Computed values

According to DFT (PBEsol), interstitial fluorine in the (112)[1-10] symmetrical tilt boundary of θ-phase CuAl2 (1.21 solute atoms/nm²) (remark: not checked against measurements; may include another fault beside the boundary; a lower structure may exist) has a segregation energy from the same sort of site in bulk CuAl2 (negative if bound) (most stable site) of -0.27 eV.
According to HSE06 hybrid DFT, Hf on Al's site next to Li on Al's site in wurtzite AlN (P63mc) (in its lowest form at each charge) (remark: not checked against measurements) has a transition level above valence band (+1/0) of 0.70 eV, a pressure coefficient of the transition level's height above the valence band (+1/0) of -4 meV/GPa and a pressure coefficient of the transition level's depth below the conduction band (+1/0) of 48 meV/GPa.
At the HSE06 on r²SCAN geometries level, an In atom (neighbours O at 2.14, 2.16, 2.16, 2.21, 2.34 and 2.39 Å; nearest metal Zn at 3.07 Å; 2.65 Å from the defect) at interstitial H (charge +1; as a hydroxyl; nearest metals In at 2.5 Å, In at 2.6 Å, In at 2.6 Å, In at 2.7 Å and Ga at 2.8 Å) in amorphous In-Ga-Zn oxide (In:Ga:Zn = 4:1:1) (remark: such values missed their lab check, which had only other elements; a learned potential made the glass) shows a quadrupole coupling C_Q of ¹¹⁵In of 254 MHz and a field-gradient asymmetry η of 0.51.
According to r²SCAN+rVV10, monoclinic (P21/c) ZrO2 with Ti on 12.5% of the cation sites (clamped to the polar phase's (111) plane at -2% biaxial strain, in its own lowest orientation, one quasi-random Zr28Ti4O64 cell) (remark: the monoclinic phase is strongly distorted) has a mean Bader charge of Zr of 2.69 e.
At the harmonic transition-state theory on optB88-vdW//rev-vdW-DF2 level, SiH3CH3(ads) → SiH2CH3(ads) + H(ads) over EtCp-precovered (1.9 per nm²) Co/Si-terminated CoSi(100) (supercell area of 1.56 nm²) (remark: the same calculation in rev-vdW-DF2 missed its lab check on clean surfaces' barriers; it may split as it lands) shows a log10 of the forward rate constant in s⁻¹ (200 °C) of 11.3, a log10 of the forward rate constant in s⁻¹ (300 °C) of 11.6 and a log10 of the forward rate constant in s⁻¹ (400 °C) of 11.8.
At the HISS level, Sn substituting for Mg in periclase (MgO) (spin magnetic moments of 1 and 0 μB in charge states +1 and 0, respectively) (remark: one charge is never the lowest (negative U); from an extrapolated curve; such barriers missed their lab check, and real ones can be far lower) shows a classical capture barrier from the configuration-coordinate curves (electron capture at charge +1) of 0.26 eV.
According to harmonic transition-state theory on r²SCAN+rVV10//rev-vdW-DF2, the reaction CH3C* → CH2C* + H* on Al-terminated D023-ZrAl3(110) (remark: the same calculation in rev-vdW-DF2 missed its lab check on barriers) has a log10 of the forward rate constant in s⁻¹ (200 °C) of 6.4, a log10 of the forward rate constant in s⁻¹ (300 °C) of 7.4, a log10 of the forward rate constant in s⁻¹ (400 °C) of 8.1 and a log10 of the backward rate constant in s⁻¹ (300 °C, per site at unit coverages) of 7.8.
At the r²SCAN with HSE06 band edges level, N substituting for O in orthorhombic ordered Mg0.5Zn0.5O (Pmc2_1) (chemically ordered alloy, host site 2a with 2 Mg/2 Zn coordination, d_avg = 1.98 Å, Δμ = 0 relative to the pure elements) (remark: not checked against measurements) shows a formation energy with Fermi level in mid gap of 5.31 eV and a most stable charge with Fermi level in mid gap of 0.00 e.
According to HSE06 hybrid DFT, Ga vacancy near the pseudomorphic Al0.5Ga0.5N/GaN(0001) interface (depth 1.6 Å in GaN, interface 2 = N-polar (000-1) GaN meeting Al0.5Ga0.5N, 4 N nearest neighbours) (remark: one site in one model; this method missed its lab check) has a transition level above valence band of GaN (0/-1) of 1.34 eV, a transition level below conduction band of GaN (0/-1) of 1.87 eV, a transition level above valence band of Al0.5Ga0.5N (0/-1) of 1.66 eV, a transition level below conduction band of Al0.5Ga0.5N (0/-1) of 2.49 eV, a transition level above valence band of GaN (-1/-2) of 1.77 eV and a transition level below conduction band of GaN (-1/-2) of 1.44 eV.
At the CCSD(T)//ωB97X-D3(BJ) level, the gas-phase dissociative electron attachment e⁻ + Al(NEtMe)2 → Al(NEtMe) + NEtMe⁻ (remark: not checked against measurements) shows a thermochemical threshold energy at 0 K of 1.40 eV.
At the HSE06 hybrid DFT level, polar orthorhombic (Pca21) Hf0.75Zr0.25O2 with Ba on 6.25% of the cation sites and compensating vacancies on 3.12% of the O sites (stress-free, one quasi-random Hf23Zr7Ba2O62 cell, single domain, axis 1 the long one and 3 along the polarization as counted from fluorite) (remark: not checked against measurements) shows an elastic constant C11 of 327 GPa, an elastic constant C22 of 339 GPa, an elastic constant C33 of 352 GPa, an elastic constant C23 of 107 GPa, an elastic constant C13 of 92 GPa and an elastic constant C12 of 115 GPa.
At the r²SCAN molecular dynamics level, the recoil ejection of SiF from the surface of rearranged form of amorphous Si3N4 with NH2 and NH, then modified (added HF: 0.9 per nm²) (kick along the outward normal to the group SiF as a whole, which has 3 Si-N bonds to the surface and whose Si lies 2.60 Å below the highest atom, 1.16 nm² cell at 0 K, one trajectory after a recoil of 17.08 eV, the departing fragment being the kicked atoms with any ligands that hung on them, less any that have broken away) (remark: a learned potential made the glass) shows a kinetic energy of the departing fragment along the normal (at 6.48 fs) of 14.60 eV, a kinetic energy of the departing fragment along the normal (at 13.16 fs) of 10.63 eV, a kinetic energy of the departing fragment along the normal (at 21.65 fs) of 6.59 eV, a kinetic energy of the departing fragment along the normal (at 33.05 fs) of 3.14 eV, a kinetic energy of the departing fragment along the normal (at 49.48 fs) of 2.26 eV and a kinetic energy of the departing fragment along the normal (at 67.75 fs) of 1.31 eV.